Computed values

MVS run on Cu2Ga4As2Se3S (C2) finished: electron effective mass m* = 0.16 m_e
r2SCAN run on Bi1 Li3 S1 Se3 (Cm, no. 8) (remark: doubtful) finished: electron effective mass m* = 0.64 m_e
r2SCAN+SOC run on Cu4 Te4 Ti1 (I-42m, no. 121) finished: electron effective mass m* = 0.83 m_e
optB88-vdW run on HgMg2S2Se (R3m) finished: electron effective mass m* = 0.12 m_e
PBEsol run on Ac1 Ga1 Li2 S1 Se3 (Cm, no. 8) finished: electron effective mass m* = 0.46 m_e
sX-LDA run on Hg1 Se2 Sn1 (P63mc, no. 186) finished: electron effective mass m* = 0.56 m_e
PBEsol run on Cu2 Li1 S4 V1 (P-42m, no. 111) (remark: doubtful) finished: electron effective mass m* = 2.77 m_e
PBEsol run on Ga2 S2 Te1 (Cc, no. 9) finished: electron effective mass m* = 0.25 m_e
HSE06 run on ordered PbS0.4Se0.6 (I4/mmm, no. 139) finished: electron effective mass m* = 0.16 m_e
PBEsol run on K2 O4 P1 Tl1 (Imm2, no. 44) (remark: doubtful) finished: electron effective mass m* = 1.09 m_e
r2SCAN run on Th4N4Br3Cl (I4mm) finished: electron effective mass m* = 0.74 m_e
LAK run on Ca1 Hf1 N2 (I-42d, no. 122) finished: electron effective mass m* = 0.54 m_e
r2SCAN run on Cd1 Li2 O4 Ti1 (I-4, no. 82) finished: electron effective mass m* = 0.66 m_e
mBEEF run on Mg2 Pb5 Se2 Te5 (R3m, no. 160) (remark: doubtful: the gap is so narrow that the bands may be inverted) finished: electron effective mass m* = 0.66 m_e
r2SCAN run on Pb4HgSTe4 (R-3m) finished: electron effective mass m* = 0.18 m_e
PBEsol run on YLuTaAsO8 (I-4m2) finished: electron effective mass m* = 0.53 m_e
TASK run on Al1 Cu1 S4 Zn2 (I-4, no. 82) finished: electron effective mass m* = 0.27 m_e
TASK run on Ge4S2SeTe (Cm) finished: electron effective mass m* = 0.16 m_e
MGGAC run on La3 Se6 Y1 (P3m1, no. 156) finished: electron effective mass m* = 0.76 m_e
r2SCAN run on Mg2 O4 Zr1 (C2/m, no. 12) finished: electron effective mass m* = 0.85 m_e
r2SCAN run on Ge3 O9 Si1 Sn1 (C2, no. 5) (remark: doubtful) finished: electron effective mass m* = 1.79 m_e
r2SCAN+SOC run on La3 S3 Se2 Te1 Tl3 (Cm, no. 8) finished: electron effective mass m* = 0.95 m_e
LDA run on Ba1 F1 Na1 Se1 (P4/nmm, no. 129) finished: electron effective mass m* = 0.29 m_e
LDA run on In1 La1 S2 (R-3m, no. 166) finished: electron effective mass m* = 1.03 m_e